DFT results

Formula  Case  Theory  Remark  Distance from 5-fold coordinated germanium to the nearest tellurium atom [Å]  Largest Ge-Te separation within the 5-atom coordination shell of Ge [Å]
an SnS-type monolayer of GeTe  relaxed from a polar start  r²SCAN+rVV10  not checked against measurements  2.71  3.31